{"compound": "Rh₅CuGa₄", "space_group": "P4/mmm, #123", "method": "GAM", "remark": "doubtful: it includes the strain energy of another functional's geometry", "formation energy [eV per atom]": -0.82}
{"compound": "InGa₃N₃Sb", "space_group": "Cm, #8", "method": "r2SCAN meta-GGA", "formation energy [eV per atom]": -0.14}
{"compound": "Cu₄In₃Bi", "space_group": "C2/m, #12", "method": "PET-MAD-S 1.6 (machine-learned potential)", "formation energy [eV per atom]": 0.04}
{"compound": "CrTi₂HfC₂N₂", "space_group": "Cm, #8", "system": "Cm-ordered, unlike-pair fraction 54%", "method": "r2SCAN meta-GGA", "formation energy [eV per atom]": -1.26}
{"compound": "LaPtGa₅", "space_group": "P4/mmm, #123", "method": "r2SCAN meta-GGA", "formation energy [eV per atom]": -0.61}
{"compound": "Al₆C₃N₂", "space_group": "R3̄m, #166", "method": "HSE06 hybrid DFT", "remark": "doubtful: it includes the strain energy of another functional's geometry", "formation energy [eV per atom]": -0.60}
{"compound": "Ge2S3", "space_group": "R-3", "method": "HSE06 hybrid DFT", "remark": "doubtful: it includes the strain energy of another functional's geometry", "formation energy [eV per atom]": -0.07}
{"compound": "MgCdHg₂Te₄", "space_group": "P4mm, #99", "method": "PET-MAD-S 1.6 (machine-learned potential)", "formation energy [eV per atom]": -0.39}
{"compound": "SnCdTe₂", "space_group": "R3m, #160", "method": "MS2", "remark": "doubtful: it includes the strain energy of another functional's geometry", "formation energy [eV per atom]": -0.13}
{"compound": "Hg8S3Se4Te", "space_group": "P4/mmm", "method": "r2SCAN meta-GGA", "formation energy [eV per atom]": -0.06}
{"compound": "AgGaTeS", "space_group": "I212121", "method": "r2SCAN meta-GGA", "formation energy [eV per atom]": -0.45}
{"compound": "LiZrCu₄", "space_group": "F4̄3m, #216", "method": "PET-OMAD-S (machine-learned potential)", "formation energy [eV per atom]": -0.12}